First-principles data

Compound & Theory & Remark & Formation energy when neutral (W-rich, with F from F2 gas) [eV] & Formation energy when neutral (S-rich, with F from F2 gas) [eV] \\
\hline
V_S–F_S vacancy–substitution complex, coplanar, in isolated monolayer 2H-WS2 & rev-vdW-DF2 & a lower bound, as the guest's own compounds aren't counted; not checked against measurements & 0.19 & 2.68 \\